{"compound": "MnFe5Al4", "space_group": "Pmm2", "method": "r2SCAN", "field gradient Vzz (Mn) [×10²¹ V/m²]": -2.30, "field gradient's asymmetry (Mn)": 0.46, "quadrupole coupling size (Mn) [MHz]": 18.3, "highest NQR line (Mn) [MHz]": 5.29}
{"compound": "AgBiO2", "space_group": "P63/mmc", "method": "r2SCAN", "gap slope with pressure [meV/GPa]": -8.5, "calculated gap slope with log volume [eV]": 0.81, "calculated least direct gap slope with log volume [eV]": 0.24, "hydrostatic bulk modulus [GPa]": 94.3}
{"compound": "Sc3Hf4ZrN8", "space_group": "R-3m", "method": "r2SCAN", "field gradient Vzz (Sc) [×10²¹ V/m²]": -0.13, "field gradient's asymmetry (Sc)": 0.57, "quadrupole coupling size (Sc) [MHz]": 0.693, "highest NQR line (Sc) [MHz]": 0.143, "field gradient Vzz (Zr) [×10²¹ V/m²]": 0.04, "field gradient's asymmetry (Zr)": 0.00}
{"compound": "Ag3NbBr2Cl6", "space_group": "C2/m", "method": "r2SCAN+rVV10", "electron density of states mass [m_e]": 5.8, "effective density of conduction states at 300 K [per cm³]": 3.5e+20, "distance to the next conduction band [eV]": 0.00, "hole mass [m_e]": 1.0, "hole density of states mass [m_e]": 2.6, "effective density of valence states at 300 K [per cm³]": 1e+20}
{"compound": "CaZn(TeO3)2", "space_group": "C2/c", "method": "r2SCAN+rVV10", "gap slope with pressure [meV/GPa]": -202, "calculated gap slope with log volume [eV]": 4.91, "calculated least direct gap slope with log volume [eV]": 4.74, "hydrostatic bulk modulus [GPa]": 24.3}
{"compound": "Sr2Ag3Zn4Sn", "space_group": "P-4m2", "method": "r2SCAN", "plasma frequency [eV]": 4.38, "rms Fermi velocity [×10⁵ m/s]": 5.79, "resistivity times mean free path [×10⁻¹⁶ Ω m²]": 16.6, "lowest plasma frequency [eV]": 2.34, "highest plasma frequency [eV]": 5.10, "resistivity times mean free path along best axis [×10⁻¹⁶ Ω m²]": 12.5}
{"compound": "Y3GeTe2", "space_group": "C2/c", "method": "r2SCAN+rVV10", "band centre from the Fermi level (filled shells, Te 5s) [eV]": -12.60, "electrons per atom (filled shells, Te 5p)": 4.5, "band centre from the Fermi level (filled shells, Te 5p) [eV]": -4.27}
{"compound": "Ba4N12Te", "space_group": "R-3", "method": "r2SCAN", "permittivity at 633 nm (ε1)": 0.73, "permittivity at 633 nm (ε2)": 4.2}
{"compound": "Na2CaV4O12", "space_group": "P4/nbm", "method": "r2SCAN", "shear modulus [GPa]": 30.0, "Young's modulus [GPa]": 74.9, "Poisson ratio": 0.25, "density [g/cm³]": 3.02, "hydrostatic bulk modulus [GPa]": 48.9, "universal anisotropy index": 0.08}
{"compound": "La2CoInSn", "space_group": "P4/mmm", "method": "r2SCAN", "remark": "metallic, and in good metals electrons carry most of the heat", "bulk over shear modulus": 1.89, "longitudinal sound speed [km/s]": 3.86, "transverse sound speed [km/s]": 2.15, "mean sound speed [km/s]": 2.39, "Debye temperature [K]": 237, "minimum lattice thermal conductivity [W/(m K)]": 0.50}
{"compound": "CaSnSe2", "space_group": "P4/nmm", "method": "HSE06", "calculated band gap [eV]": 0.63}
{"compound": "RbNaRu2O8", "space_group": "P2/c", "method": "r2SCAN", "mean Bader charge (Rb) [e]": 0.92, "mean Bader charge (Na) [e]": 0.91, "mean Bader charge (Ru) [e]": 2.26, "mean Bader charge (O) [e]": -0.79}
{"compound": "MnAg2Zn4", "space_group": "Cmmm", "method": "r2SCAN", "site moments (Mn) [μB]": 3.85}
{"compound": "NbRh3Sn2", "space_group": "Imma", "method": "r2SCAN", "states at the Fermi level [per eV per atom]": 0.38}
{"compound": "Mn2CoZn", "space_group": "P4mm", "method": "r2SCAN", "permittivity at 633 nm (ε1)": 3.2, "permittivity at 633 nm (ε2)": 29}
{"compound": "TlCoF5", "space_group": "C2/c", "method": "r2SCAN+U", "electrons per atom (filled shells, Tl 6s)": 0.6, "band centre from the valence band top (filled shells, Tl 6s) [eV]": -6.64, "electrons per atom (filled shells, Tl 6p)": 0.5, "band centre from the valence band top (filled shells, Tl 6p) [eV]": -4.55, "electrons per atom (filled shells, Co 3d)": 7.1, "band centre from the valence band top (filled shells, Co 3d) [eV]": -2.09}